{"formula": "ordered CdS0.75Te0.25", "sg": "R-3m", "xc": "GGA-PBEsol", "DOS within ~0.2 eV of E_F [states/eV per atom]": 0.158}